Computed values

Se on Si's site next to a vacancy of Si in diamond cubic Si (space group Fd-3m) (charge -1, spin 1/2, about Cs symmetry, nucleus: Si with 4 Si at 2.36 to 2.38 Å, 6.22 Å from the atom with the most spin, mean of 2 alike) was studied in DFT-HSE06 (remark: sensitive to the k-mesh; rough, as it's sensitive to the k-mesh; the isotropic part lacks core polarization), where its principal ²⁹Si hyperfine value (smallest in size) equals -11.7 MHz, its principal ²⁹Si hyperfine value (middle in size) equals -12.0 MHz and its principal ²⁹Si hyperfine value (largest in size) equals -17.5 MHz.